Simulation summary

compound, space group, system, theory, result, lab value
CaCdGa₃, "I4̄m2, tetragonal", -, r2SCAN, density ρ 5.746 g/cc; avg. NN distance rNN 2.705 Å; unit cell dimension a 4.319 Å; cell length c 11.21 Å; Cd-site bond length averaged over the 4 nearest neighbours 2.676 Å, -
AgAlOSe, "P4/nmm, tetragonal", -, r2SCAN+rVV10, density ρ 6.264 g/cc; avg. NN distance rNN 2.320 Å; unit cell dimension a 3.627 Å; cell length c 9.262 Å; Ag-site bond length averaged over the 8 nearest neighbours 2.671 Å, -
Nb₈Ag, "I4/mmm, tetragonal", -, r2SCAN, density ρ 8.731 g/cc; avg. NN distance rNN 2.831 Å; unit cell dimension a 9.770 Å; cell length c 3.391 Å; Ag-site bond length averaged over the 14 nearest neighbours 3.064 Å, -
Ti₄PdCu, "Cmmm, orthorhombic", -, r2SCAN, density ρ 6.372 g/cc; avg. NN distance rNN 2.738 Å; unit cell dimension a 4.143 Å; b-axis lattice constant 10.96 Å; cell length c 4.150 Å; shortest Pd nearest-neighbor distance 2.733 Å, -
CuGaSTe, R3m, -, r2SCAN+D3(BJ), density ρ 5.766 g/cc; avg. NN distance rNN 2.411 Å; unit cell dimension a 3.929 Å; cell length c 18.93 Å; Cu-site bond length averaged over the 4 nearest neighbours 2.338 Å, -
Ti₄Pt₅Pd, "P4/mmm, tetragonal", -, r2SCAN, density ρ 13.87 g/cc; avg. NN distance rNN 2.743 Å; unit cell dimension a 2.805 Å; cell length c 19.37 Å; Ti-site bond length averaged over the 12 nearest neighbours 2.771 Å, -
Sn2W2S3Se5, P3m1, -, r2SCAN+rVV10, density ρ 6.770 g/cc; avg. NN distance rNN 2.559 Å; unit cell dimension a 3.568 Å; cell length c 24.38 Å; W-site bond length averaged over the 6 nearest neighbours 2.525 Å, -
BaRhRuSn₂, "P4/nmm, tetragonal", -, r2SCAN, density ρ 8.227 g/cc; avg. NN distance rNN 2.855 Å; unit cell dimension a 4.613 Å; cell length c 10.98 Å; Ru-site bond length averaged over the 5 nearest neighbours 2.714 Å, -
TlPbCl₃, "Pnma, orthorhombic", -, r2SCAN, density ρ 5.803 g/cc; avg. NN distance rNN 2.952 Å; unit cell dimension a 7.894 Å; b-axis lattice constant 4.487 Å; cell length c 16.74 Å; average distance from the Cl site to the atoms in its nearest-neighbour shell 3.283 Å, -
BaVCoP2, I-4m2, -, PBEsol, density ρ 5.611 g/cc; avg. NN distance rNN 2.484 Å; unit cell dimension a 3.812 Å; cell length c 12.59 Å; Ba-site bond length averaged over the 20 nearest neighbours 3.552 Å, -
Na₂CaBe₂F₈, "R3̄m, rhombohedral", -, HSE06, density ρ 2.919 g/cc; avg. NN distance rNN 1.708 Å; unit cell dimension a 5.266 Å; cell length c 18.20 Å; Ca-site bond length averaged over the 6 nearest neighbours 2.351 Å, -
FeAg₂, "Pnma, orthorhombic", -, PBEsol, density ρ 9.938 g/cc; avg. NN distance rNN 2.594 Å; unit cell dimension a 6.617 Å; b-axis lattice constant 2.807 Å; cell length c 9.771 Å; Ag-site bond length averaged over the 12 nearest neighbours 2.824 Å, -
PbMgSe₂, "Amm2, orthorhombic", -, r2SCAN+rVV10, density ρ 6.170 g/cc; avg. NN distance rNN 2.725 Å; unit cell dimension a 4.189 Å; b-axis lattice constant 4.056 Å; cell length c 12.34 Å; Mg-site bond length averaged over the 5 nearest neighbours 2.846 Å, -
Ta₃VC₄, "Pm3̄m, cubic", uniaxially strained by +0.8% along [001], r2SCAN, density ρ 12.37 g/cc; avg. NN distance rNN 2.201 Å; shortest V–neighbor distance in the first coordination shell 2.201 Å; maximum distance from V to its first-shell neighbors 2.223 Å; average lateral strain -0.176 %, -
PdCN₂, "P6₃/mmc, hexagonal", -, PBEsol, density ρ 5.576 g/cc; avg. NN distance rNN 1.480 Å; unit cell dimension a 3.282 Å; cell length c 9.349 Å; Pd-site bond length averaged over the 6 nearest neighbours 2.188 Å, -
CuZrN₂, "P3m1, trigonal", -, r2SCAN, density ρ 6.356 g/cc; avg. NN distance rNN 2.015 Å; unit cell dimension a 3.269 Å; cell length c 5.159 Å; Cu-site bond length averaged over the 4 nearest neighbours 2.047 Å, -
Ni₄Cu₃Ag₂, "Imm2, orthorhombic", -, PBEsol, density ρ 9.812 g/cc; avg. NN distance rNN 2.491 Å; unit cell dimension a 3.555 Å; b-axis lattice constant 7.837 Å; cell length c 7.790 Å; Ni-site bond length averaged over the 12 nearest neighbours 2.574 Å, -
TaTiRu₃Co₃, "P4̄m2, tetragonal", -, r2SCAN, density ρ 11.38 g/cc; avg. NN distance rNN 2.617 Å; unit cell dimension a 3.728 Å; cell length c 7.445 Å; Ti-site bond length averaged over the 12 nearest neighbours 2.649 Å, -
Cd₄Se₃Te, "P4/mmm, tetragonal", -, rev-vdW-DF2, density ρ 6.904 g/cc; avg. NN distance rNN 2.835 Å; unit cell dimension a 4.105 Å; cell length c 11.62 Å; Cd-site bond length averaged over the 3 nearest neighbours 2.873 Å, -
CoPdB2, Pmc21, -, PBEsol, density ρ 8.687 g/cc; avg. NN distance rNN 1.951 Å; unit cell dimension a 3.021 Å; b-axis lattice constant 4.200 Å; cell length c 5.635 Å; Pd-site bond length averaged over the 7 nearest neighbours 2.276 Å, -
RaSnCl6, R-3, -, HSE06, density ρ 4.096 g/cc; avg. NN distance rNN 2.558 Å; unit cell dimension a 9.615 Å; cell length c 8.469 Å; average distance from the Cl site to the atoms in its nearest-neighbour shell 2.441 Å, -
Sr₄Ir₄Ga₂PbGe, "I4mm, tetragonal", -, r2SCAN, density ρ 8.748 g/cc; avg. NN distance rNN 2.761 Å; unit cell dimension a 6.224 Å; cell length c 15.08 Å; Pb-site bond length averaged over the 4 nearest neighbours 2.751 Å, -
LiO, Fm-3m, -, r2SCAN, density ρ 2.396 g/cc; avg. NN distance rNN 1.996 Å; unit cell dimension a 3.991 Å; shortest Li nearest-neighbor distance 1.996 Å, "LiO (hexagonal, P63/mmc): density = 2.363 g/cm³"
Cs₂CuIrCl₆, "Fm3̄m, cubic", -, HSE06, density ρ 4.831 g/cc; avg. NN distance rNN 2.643 Å; unit cell dimension a 10.03 Å; Cu-site bond length averaged over the 6 nearest neighbours 2.630 Å, -